DFT results

| compound | symmetry | theory | mh* (harmonic average over directions) [m0] |
|---|---|---|---|
| PbSnAcKSe4 | I-4m2 | r²SCAN | 0.121 |